First-principles data

Task: estimate the r2SCAN result for Ti3NbB4 (Amm2).
Answer: density 5.38 g/cm³, energy above competing phases 1 meV/atom, cohesive energy 6.52 eV/atom and states at Fermi level 0.45 per eV per atom

Task: estimate the r2SCAN result for C3 N1 Ta4 (Pm-3m, no. 221).
Answer: density 14.63 g/cm³, energy above competing phases 81 meV/atom, cohesive energy 8.21 eV/atom and states at Fermi level 0.33 per eV per atom

Task: estimate the r2SCAN+rVV10 result for Ca1 Mg1 Te2 (R-3m, no. 166).
Answer: density 4.59 g/cm³, energy above competing phases 34 meV/atom and cohesive energy 3.70 eV/atom

Task: estimate the r2SCAN+U+rVV10 result for Cr9Si2O15(CH3)2(BO3) (P-3, no. 147).
Answer: density 3.61 g/cm³ and energy above competing phases 48 meV/atom

Q: What does r2SCAN give for PdPtCdPb (Cmcm)?
A: The density is 13.32 g/cm³, the cohesive energy is 3.70 eV/atom and the states at Fermi level is 0.378 per eV per atom.

Q: What does PBEsol give for Rh2 Sb1 Si1 (P21/m, no. 11)?
A: The density is 9.17 g/cm³, the energy above competing phases is 59 meV/atom and the states at Fermi level is 0.18 per eV per atom.

Task: estimate the r2SCAN result for Fe2Co2GaBi (P-6).
Answer: density 8.85 g/cm³, energy above competing phases 269 meV/atom, cohesive energy 3.90 eV/atom and states at Fermi level 0.40 per eV per atom

Task: estimate the r2SCAN result for Ir1 Mn1 Ni6 (Fm-3m, no. 225).
Answer: density 10.86 g/cm³, energy above competing phases 3 meV/atom, cohesive energy 4.90 eV/atom and states at Fermi level 0.86 per eV per atom

Task: estimate the r2SCAN result for Y6Zr3NbSn6 (P312).
Answer: density 6.59 g/cm³, energy above competing phases 37 meV/atom, cohesive energy 4.95 eV/atom and states at Fermi level 0.60 per eV per atom

Task: estimate the r2SCAN+D4 result for AgCuSb2Se4 (P21/m).
Answer: density 6.04 g/cm³ and energy above competing phases 15 meV/atom

Q: What does r2SCAN give for B2 O11 Sn4 (P-1, no. 2)?
A: The density is 5.73 g/cm³, the energy above competing phases is 52 meV/atom and the cohesive energy is 5.35 eV/atom.

Task: estimate the r2SCAN+U result for Bi2 Ni6 O9 (P-3, no. 147).
Answer: density 6.62 g/cm³ and energy above competing phases 122 meV/atom

Task: estimate the r2SCAN+rVV10 result for As1 Se2 Tl1 Zr2 (P-3m1, no. 164).
Answer: density 7.26 g/cm³, energy above competing phases 17 meV/atom, cohesive energy 5.04 eV/atom and states at Fermi level 0.26 per eV per atom

Q: What does r2SCAN give for KBa7Sr7Cm(O2)16 (P1)?
A: The density is 5.27 g/cm³, the energy above competing phases is 48 meV/atom and the cohesive energy is 4.58 eV/atom.

In experiments on SiC (P63mc), the density is 3.2 g/cm³ (2H wurtzite, single crystal, X-ray density, X-ray diffraction). In experiments on SiC (phase not stated), the cohesive energy is 6.34 eV per atom.
Task: estimate the r2SCAN result for 2H-SiC (P63mc).
Answer: density 3.22 g/cm³, energy above competing phases -295 meV/atom and cohesive energy 6.44 eV/atom

Task: estimate the r2SCAN result for Hf1 O4 Rb2 (Cmcm, no. 63).
Answer: density 5.57 g/cm³, energy above competing phases 75 meV/atom and cohesive energy 5.03 eV/atom